| Crystal | System | Theory | Remark | Result |
|---|---|---|---|---|
| near-interface O vacancy complexed with 2 H atoms at o-Hf0.5Zr0.5O2(100)/a-SiO2 | 1.8 Å into the orthorhombic Hf0.5Zr0.5O2 from interface 1 | HISS | one site in one model; a metastable level in HSE06; a nearby site is lower; a lower state of another sort isn't counted; the same calculation in HSE06 missed its lab check | ε(+2/+1) − E_VBM (orthorhombic Hf0.5Zr0.5O2) 5.32 eV |
| V_O near the orthorhombic Hf0.5Zr0.5O2(100)/amorphous Al2O3 interface | 0.1 Å into the amorphous Al2O3 from interface 2, at a site bonded to 2 Al + 1 Hf + 1 Zr | HSE06 hybrid DFT | one site in one model; a metastable level; this method missed its lab check | ε(+1/0) − E_VBM (orthorhombic Hf0.5Zr0.5O2) 4.05 eV; E_CBM(orthorhombic Hf0.5Zr0.5O2) − ε(+1/0) 1.51 eV; (+1/0) charge transition level above the a-Al2O3 VBM 3.58 eV; E_C − E_t (+1/0, a-Al2O3) 1.85 eV |